DFT results

Task: estimate the DFT-PBEsol result for Ta6AgPd3 (Amm2) (remark: doubtful).
Answer: DOS within ~0.2 eV of E$_F$ 0.629 states/eV per atom

Q: What does DFT (r2SCAN) give for AlCu$_2$Rh (#216)?
A: The DOS within ~0.2 eV of E$_F$ is 0.407 states/eV per atom and the average Fermi velocity is 6.816 10⁵ m/s.

Q: What does DFT (r2SCAN) give for InCuPtSc (#216)?
A: The DOS within ~0.2 eV of E$_F$ is 0.480 states/eV per atom, the average Fermi velocity is 5.980 10⁵ m/s, the intraband plasma frequency ω$_p$ (isotropic average) is 5.262 eV and the ρ × λ (directional average) is 11.34 10⁻¹⁶ Ω m².

Task: estimate the vdW-DF-cx result for LaMg$_3$ (#194).
Answer: DOS within ~0.2 eV of E$_F$ 0.940 states/eV per atom

Q: What does LDA (VWN) give for V4CoZn (P4/mmm)?
A: The DOS within ~0.2 eV of E$_F$ is 1.185 states/eV per atom.

Q: What does r²SCAN-L give for CuScLaSi$_2$ (#119)?
A: The DOS within ~0.2 eV of E$_F$ is 0.530 states/eV per atom.

Q: What does DFT-PBEsol give for In2Ga3P2Bi3 (R3m)?
A: The DOS within ~0.2 eV of E$_F$ is 0.113 states/eV per atom, the VRH shear modulus G is 20.31 GPa, the Hill Young's modulus E$_H$ is 53.37 GPa, the elastic stiffness c11 is 75.90 GPa, the elastic stiffness c12 is 35.64 GPa and the elastic stiffness c13 is 29.38 GPa.

Q: What does DFT (LDA) give for rutile-type RuO$_2$ (+5.4% shear, axes [110] and [001])?
A: The DOS within ~0.2 eV of E$_F$ is 0.590 states/eV per atom, the intraband plasma frequency ω$_p$ (isotropic average) is 3.566 eV and the ρ × λ (directional average) is 12.09 10⁻¹⁶ Ω m².
As measured, unstrained RuO2 (P42/mnm) has a plasma energy of 5.22 eV (Drude term of Drude-Lorentz fit, bulk).

Q: What does TPSS give for Ti$_2$TaSiC$_4$ (#156) (at 4.5 GPa)?
A: The DOS within ~0.2 eV of E$_F$ is 0.459 states/eV per atom.

Task: estimate the DFT (LDA) result for L12-ordered Cu$_3$Ag (using the PdCu$_3$ cell parameters).
Answer: DOS within ~0.2 eV of E$_F$ 0.310 states/eV per atom

Q: What does DFT (r2SCAN) give for In$_5$P$_2$Bi$_3$ (#119)?
A: The DOS within ~0.2 eV of E$_F$ is 0.042 states/eV per atom.

Task: estimate the hybrid DFT (HSE06) result for ZnYScAl (F-43m).
Answer: DOS within ~0.2 eV of E$_F$ 0.421 states/eV per atom, average Fermi velocity 4.975 10⁵ m/s, VRH shear modulus G 48.26 GPa, Hill Young's modulus E$_H$ 118.1 GPa, elastic stiffness c11 103.5 GPa and elastic stiffness c12 55.18 GPa

Q: What does mBEEF give for MgSr$_5$ (#189) (using the Ca$_5$Mg cell parameters) (remark: doubtful: the average over energy may be far from the value at the Fermi level itself, and can even change the other way)?
A: The DOS within ~0.2 eV of E$_F$ is 0.857 states/eV per atom.

Q: What does DFT (LDA) give for PbH$_4$ (#15) (at 8 GPa)?
A: The DOS within ~0.2 eV of E$_F$ is 0.069 states/eV per atom.

Task: estimate the DFT-PBEsol result for Al$_3$Ni$_2$ (#139).
Answer: DOS within ~0.2 eV of E$_F$ 0.266 states/eV per atom

Task: estimate the DFT (LDA) result for SnNi$_3$N (#221) (biaxial ε$_∥$ = +3%, (111) plane).
Answer: DOS within ~0.2 eV of E$_F$ 0.783 states/eV per atom